{"compound": "gas-phase dissociative ionization e⁻ + AlMe2(hfac) → AlMe2⁺ + hfac + 2 e⁻", "system": "hfac: hexafluoroacetylacetonato", "method": "B2GP-PLYP-D3(BJ)//ωB97X-D3(BJ)", "remark": "not checked against measurements", "thermochemical threshold energy at 0 K [eV]": 12.26}
{"compound": "reaction [NiCl2]2(g) + 8/7 SiH3CH3(g) → Ni2Si(s) + 1/7 SiCl4(g) + 8/7 CH3(g) + 24/7 HCl(g)", "method": "ωB97M(2) with measured sublimation enthalpies and rev-vdW-DF2's formation energy of the solid", "remark": "the same calculation in ωB97M-V missed its lab check", "reaction enthalpy at 298 K [eV]": -0.55}
{"compound": "adsorbed HF on clean GaAs(110)", "system": "adsorbed without dissociation, 0.74/nm²", "method": "r2SCAN+rVV10", "deformation energy of the surface [eV]": 0.08, "deformation energy of the adsorbate [eV]": 0.04, "interaction energy of the deformed adsorbate and surface [eV]": -0.69, "nonlocal dispersion term of the adsorption energy [eV]": -0.08, "zero-point energy change on adsorption [eV]": 0.04, "highest harmonic wavenumber of the adsorbate [cm-1]": 3196}
{"compound": "gas-phase silyl group transfer between MoO2I2 and SiH4 producing MoO2(SiH3)I and HI", "method": "transition-state theory with Eckart tunneling on PBE0-D3(BJ)//ωB97X-D3(BJ)", "remark": "not checked against measurements", "log10 of the rate constant in cm³ molecule⁻¹ s⁻¹ (100 °C, high-pressure limit)": -32.9, "log10 of the rate constant in cm³ molecule⁻¹ s⁻¹ (200 °C, high-pressure limit)": -28.6, "log10 of the rate constant in cm³ molecule⁻¹ s⁻¹ (300 °C, high-pressure limit)": -25.7, "log10 of the rate constant in cm³ molecule⁻¹ s⁻¹ (400 °C, high-pressure limit)": -23.7}
{"compound": "dissociative electron capture by gaseous CH2 to give CH⁻ and atomic hydrogen", "method": "ωB97M-V//ωB97X-D3(BJ)", "remark": "not checked against measurements", "thermochemical threshold energy at 0 K [eV]": 3.06}
{"compound": "NH* + O* → OH* + N* on Ni(111)", "method": "RPBE//rev-vdW-DF2", "activation barrier from the separately adsorbed reactants [eV]": 1.61}
{"compound": "second transition state in the aqueous cleavage of the Si-Si bond of Si(OH)2-Si on an edge of a ten-atom cage cut from silicon and capped with H, as on a (100) face (a cluster model of silicon) by water", "system": "3 further explicit waters, in pure water, direct path with no adduct; at this point: 2 H transfers", "method": "ωB97M-V/SMD//B3LYP-D4", "intrinsic atomic orbital charge on the central Si [e]": 1.58, "intrinsic atomic orbital charge on the leaving Si [e]": -0.20}
{"compound": "fcc Cu(111) / W-terminated W5Si3-type W5Si3(110) junction", "system": "lowest layer listed first, 12 and 2 surface cells matched, strain within 1.8%, close-packed rows parallel", "method": "PBEsol + spin-orbit coupling + Landauer transport", "remark": "the same calculation in r2SCAN missed its lab check on sharp joins of pure metals; an idealized interface; may not be converged; a lower structure may exist", "specific resistance [fΩ m²]": 2.49, "mean electron reflection probability (incident from the lower Cu) [%]": 77.7, "mean electron reflection probability (incident from the upper W5Si3) [%]": 45.8, "Landauer conductance per area [×10¹⁵ S/m²]": 0.2483}
{"compound": "F-Si(100)(2×1) with one Si-F bond on each dimer atom", "system": "recoil ejection of SiF from the surface, 8.553 eV center-of-mass recoil of SiF along the outward normal, with its Si atom 1.51 Å below the highest atom and 3 Si-Si bonds to the substrate, cell area 1.18 nm², T = 0 K, one trajectory", "method": "r2SCAN molecular dynamics", "magnetic moment within the SiF's atomic spheres (at 101.93 fs) [μB]": 0.16, "magnetic moment within the SiF's atomic spheres (at 124.7 fs) [μB]": 0.20}
{"compound": "polar orthorhombic (Pca21) Hf0.5Zr0.5O2 with Sc on 6.25% of the cation sites and compensating vacancies on 1.56% of the O sites", "system": "(111) film at -3% biaxial strain, one quasi-random Hf15Zr15Sc2O63 cell", "method": "r2SCAN+rVV10", "volume per cation site [Å³]": 32.38, "mean polar displacement of the anions from their fluorite sites [Å]": 0.284, "mean in-plane stress (positive if tensile) [GPa]": -13.0}
{"compound": "Mg in place of one Si atom in the top plane of the Si-terminated tetragonal MoSi2(112) surface", "method": "r2SCAN+rVV10 on rescaled rev-vdW-DF2 geometries", "remark": "the same calculation in rev-vdW-DF2 missed its lab check on pure metals", "substitution energy (Mg taken from solid Mg, Si returned to solid Si) [eV]": -0.34, "segregation energy (from the like site 4.4 Å deep, negative if this site is favored) [eV]": -1.77}
{"compound": "bare α-Al2O3(0001)", "system": "Cl atom (bonded to Si; one of 3 alike) of intact adsorbed SiCl4, coverage 0.73 per nm²", "method": "HSE06 ΔSCF on r2SCAN+rVV10 geometries", "remark": "its lab check passed, but had no case like this; at best metastable, as a reacted form is lower", "core-level Cl 2p3/2 binding energy (from the vacuum level of the adsorbate-free surface, calibrated to one measured line) [eV]": 206.31}
{"compound": "oxygen interstitial (O_i) in a-In-Ga-Zn-O with In:Ga:Zn = 3:1:2", "system": "peroxide site, bond lengths at q = 0: O(1)–Zn 2.16 Å, O(1)–In 2.21 and 2.40 Å, O(2)–In 2.12 and 2.25 Å", "method": "HISS", "remark": "a learned potential made the glass; not checked against measurements, and a related check on crystals missed; a single hole may be bound too weakly; one site in one model; includes a lasting rearrangement of the glass", "effective correlation energy U [eV]": -0.85}
{"compound": "chlorine substituted for one silicon atom 1.4 Å beneath the silicon-terminated (011) surface of RhSi with the MnP-type structure", "system": "axis convention b < a < c", "method": "rev-vdW-DF2", "remark": "this method missed its lab check on pure metals; metastable, as the impurity lies over 1 eV lower away from the site", "substitution energy (Cl taken from gaseous HCl minus ½ H2, Si returned to solid Si) [eV]": 3.01, "segregation energy (from the like site 4.2 Å deep, negative if this site is favored) [eV]": -0.33}
{"compound": "hydroxylated α-cristobalite SiO2(101) (single silanols, 4.9 OH/nm²)", "system": "band of the umbrella of CH3 bonded to Si (mixed with the rock of CH3 bonded to N; 2 modes per cell) at the reacting site after the step O-H* + SiMe2(NMe2)2 → O-SiMe2(NMe2)* + HNMe2, cell area 1.6 nm²", "method": "r2SCAN+rVV10", "remark": "such values missed their lab check in r2SCAN+rVV10; the product may have lower forms", "harmonic wavenumber of the band's lowest mode [cm-1]": 1272, "harmonic wavenumber of the band's highest mode [cm-1]": 1277}
{"compound": "amorphous InGaZnO_x (In/Ga/Zn molar ratio 2/2/1)", "system": "Ga atom (bonded to 5 O; 3.96 Å from the defect) at interstitial H (charge -1; as H on metal; nearest metals In at 1.9 Å, In at 2.0 Å, In at 2.2 Å, Zn at 2.9 Å and Ga at 3.2 Å)", "method": "r²SCAN", "remark": "not checked against measurements; a learned potential made the glass; usually not the lowest form at this charge; without the cell's charged background, about 0.2 eV higher per unit of positive charge; with the core hole its sign may differ", "initial-state Ga 1s binding-energy shift (relative to its element's mean in the defect-free film) [eV]": 0.32, "initial-state Ga 1s binding-energy shift (relative to the same atom without the defect) [eV]": -0.09}
{"compound": "cubic InP", "space_group": "F-43m, no. 216", "system": "interstitial sodium at a coherent (111) twin boundary, rotational twin, q = +1, referenced to its lowest-energy bulk site on the polar fault's low-energy side", "method": "PBEsol on rescaled r2SCAN geometries (VASP)", "remark": "not checked against measurements; uncertain by about 0.005 eV from the potential step across the fault", "site energy (0.0 Å from the fault's middle, beside 3 P and 3 In) [eV]": -0.288}
{"compound": "amorphous InGaZnO_x (In/Ga/Zn molar ratio 2/1/1)", "system": "In atom (bonded to 6 O; 3.76 Å from the defect) at interstitial H (charge -1; as H on metal; nearest metals In at 1.7 Å, Zn at 2.3 Å, Ga at 3.0 Å, In at 3.4 Å and In at 3.4 Å)", "method": "LAK on r2SCAN geometries", "remark": "such values missed their lab check, which had only other elements; a learned potential made the glass; usually not the lowest form at this charge", "quadrupole coupling C_Q of ¹¹⁵In [MHz]": -268}
{"compound": "transition state in the aqueous cleavage of the In-O bond of InF2(H2O)-OIn(OH)2(H2O) (a cluster model of In2O3) by acid hydrolysis with H3O⁺", "system": "3 further explicit waters, etchant at 1 mol/L, hydrolysis; at this point: In-O breaks", "method": "ωB97M-V/SMD//B3LYP-D4", "In-O Wiberg bond order (bond to the leaving group)": 0.06, "intrinsic atomic orbital charge on the central In [e]": 1.69, "intrinsic atomic orbital charge on the leaving O [e]": -0.89}
{"compound": "amorphous InGaZnO_x (In/Ga/Zn molar ratio 10/1/1)", "system": "O atom (bonded to 4 In; 2.80 Å from the defect) at an O vacancy holding one H (charge -1; as H on metal; the missing O was bonded to 4 In; nearest metals In at 2.2 Å, In at 2.2 Å, In at 2.2 Å, In at 2.3 Å and In at 3.6 Å)", "method": "HSE06 on r2SCAN geometries", "remark": "such values missed their lab check; a learned potential made the glass; it may ionize in a larger cell; metals trap two of the electrons, and in HSE06 such forms are almost never as stable as charge +1", "quadrupole coupling C_Q of ¹⁷O [MHz]": 1.73}
{"compound": "InGaZnO4 in a low-density amorphous state at 5.53 g/cm³", "system": "O atom (of a hydroxyl; neighbours Ga at 2.12 Å (which has 5 O), In at 2.23 Å (6 O), In at 2.27 Å (5 O); H at 0.964 Å; 0.96 Å from the defect) at interstitial H (charge +1; as a hydroxyl; nearest metals In at 2.6 Å, Ga at 2.6 Å, In at 3.0 Å, Ga at 3.0 Å and Zn at 3.5 Å)", "method": "r²SCAN", "remark": "such values missed their lab check; a learned potential made the glass; includes a lasting rearrangement of the glass", "quadrupole coupling C_Q of ¹⁷O [MHz]": -6.91, "field-gradient asymmetry η": 0.33}
{"compound": "*SiH2F → *SiHF + *H on Mo3Si(110) (Si-terminated)", "method": "optB88-vdW//rev-vdW-DF2", "remark": "the same calculation in rev-vdW-DF2 missed its lab check", "activation barrier from the adsorbed reactant [eV]": 0.23}
{"compound": "Mg interstitial in a-Ru50Ta50", "system": "largest-void insertion with ionic relaxation, mean of the per-site values", "method": "PBEsol on r2SCAN geometries", "remark": "the same calculation in r2SCAN missed its lab check; a learned potential made the glass; other atoms move most in some hops; single hops understate the barrier to diffusion", "barrier of the easiest single hop [eV]": 1.63}
{"compound": "rutile TiO2", "space_group": "P42/mnm", "system": "interstitial Ru", "method": "DD-RSH-CAM", "remark": "a lower state may be missing; this method missed its lab check on levels", "zero phonon line (hole capture at charge +3) [eV]": 2.17, "relaxation energy (hole capture at charge +3) [eV]": 0.87, "mean phonon energy (hole capture at charge +3) [meV]": 72, "lower bound on the Huang Rhys factor (hole capture at charge +3)": 12.1, "classical barrier to nonradiative capture (hole capture at charge +3) [eV]": 0.49, "emission peak if radiative (hole capture at charge +3) [eV]": 1.31}